According to r2SCAN on r2SCAN+rVV10 geometries, a Si atom (in H7HfIN3Si; bonded to 2 H, N and I) of the adsorbed product of the step Hf-N-H* + SiH2I2 → Hf-N-SiH2I* + HI (earlier: HfCl4 binds at N-H and loses Cl as HCl, then NH3 replaces the grafted group's Cl with NH2, releasing HCl (three times)) on β-Si3N4(0001) with 6.0 NH2 and 6.0 NH per nm² (coverage 0.67 per nm²) (remark: the product may have lower forms) has a Si Bader charge (ground state) of 2.62 e, a Bader charge of Si with the core hole (hole charge included) of 1.84 e and an increase in the adsorbate's Bader electron population with the core hole (an overestimate of the charge transfer) of 0.15.

At the DFT (r2SCAN) level, interstitial cobalt (Co_{i}) diffusion in TaC [Fm-3m, No. 225] shows a net Bader charge of the Co atom in the transition state of -0.17 e, a m_Co at the TS of 0.0 μB, a defect relaxation volume in the saddle-point configuration of 17.0 Å3, a d_min(Co-C) at the TS of 1.82 angstrom and a d_min(Co-Ta) at the TS of 2.03 angstrom.

According to HSE06 on r2SCAN geometries, a Zn atom (bonded to 4 O at 1.92 to 2.04 Å) in amorphous Ga-Zn oxide (Ga:Zn = 1:5) (defect-free, quenched sample 2) (remark: such values missed their lab check; a learned potential made the glass) has a zinc-67 quadrupolar coupling C_Q of 28.2 MHz.

At the HSE06 on r2SCAN geometries level, an In atom (bonded to 6 O at 2.09 to 2.62 Å) in amorphous indium-gallium oxide (1:2 In:Ga) (defect-free, quenched sample 2) (remark: such values missed their lab check, which had only other elements; a learned potential made the glass) shows a ¹¹⁵In nuclear quadrupole coupling constant (C_Q) of 259 MHz.

At the r2SCAN-D4//ωB97X-D3(BJ) level, the gas-phase ion-pair formation e⁻ + ZnEt2(AsH3) → ZnEt(AsH3)⁺ + C2H5⁻ + e⁻ (remark: not checked against measurements) shows a thermodynamic threshold (T = 0 K) of 8.51 eV.

At the DFT (r2SCAN) level, an O atom (bonded to 2 In and 2 Zn; 3.62 Å from the defect) at an O vacancy holding one H (charge +1; as H on metal; the missing O was bonded to 1 Ga and 2 Zn; nearest metals Ga at 1.7 Å, Zn at 1.8 Å, Zn at 2.4 Å, Zn at 3.3 Å and Zn at 3.4 Å) in low-density amorphous structure of InGaZnO4 at 5.53 grams per cubic centimetre (remark: such values missed their lab check; a learned potential made the glass) shows a ¹⁷O quadrupolar coupling constant C_Q of 1.17 MHz and an electric field gradient asymmetry parameter of 0.47.

At the B3LYP-D4/C-PCM level, the Ge–H oxidation reaction between Ge(OH)3-H and H2O2 in water (3 further explicit waters, etchant at 1 mol/L, multistep oxidation) (remark: this method missed its lab check; ωB97M-V's barriers for Ge and SiGe are far above those from measured etch rates) shows a free energy difference at 25 °C between the two points that fix the ωB97M-V barrier (upper minus lower) of 120.1 kJ mol⁻¹.

At the HSE06 ΔSCF on r2SCAN+rVV10 geometries level, a Si atom (in C6H16NSi; bonded to 2 H and N, and to O of the surface) of reacted SiH3(NiPr2) (split into C6H16NSi (on Al and O) and H (on Al)) on clean (0001)-oriented α-Al2O3 surface (coverage 0.73 per nm²) (remark: not checked against measurements; other products may be lower) shows a Si 2p3/2 BE shift from the gas-phase SiH3(NiPr2) value for Si with bonds to 3 H and N of 0.69 eV.